DFT results

W₃Ge₂Si₄ (C2/m) was studied in PET-OMAD-S (machine-learned potential), where its volume equals 13.9 Å³/atom.